PBEsol predicts that Al2 In1 Mn1 in I4/mmm, tetragonal has a DOS within ~0.2 eV of E_F of 0.376 states/eV per atom, a ⟨v_F⟩ of 3.660 10⁵ m/s, a spin polarisation of the electronic states near the Fermi level of 57.52 %, an isotropic shear modulus μ (Hill approximation) of 38.75 GPa, an isotropic Young's modulus in the Voigt–Reuss–Hill (VRH) scheme of 103.2 GPa and an elastic constant C11 of 158.4 GPa.